Calculated properties

[LAK ΔSCF on r2SCAN geometries] amorphous InGaZnO4 of low density (5.53 g/cm³), metal atom (of those within 4 Å) whose 1s level changes most at interstitial H (charge +1) (remark: not checked against measurements; a learned potential made the glass; without the cell's charged background, about 0.2 eV higher per unit of positive charge; some sites aren't minima in HSE06; some sites include a lasting rearrangement of the glass): core-level Zn 2p binding-energy shift (relative to its element's mean in the defect-free film, mean over 11 sites where that is Zn) = 0.30 eV, core-level Zn 2p binding-energy shift (relative to its element's mean in the defect-free film, lowest of 11 sites where that is Zn) = -0.29 eV, core-level Zn 2p binding-energy shift (relative to its element's mean in the defect-free film, highest of 11 sites where that is Zn) = 0.67 eV